Simulation summary

Compound; Space group; Method; ΔHf [eV per atom]
Ru2CuAl; No. 123; LAK; -0.19
MgHfBi; No. 129; r2SCAN+SOC; -0.28
Cd2Be2SSe3; No. 156; PBEsol; -0.62
WTiSi2; No. 11; optPBE-vdW; -0.30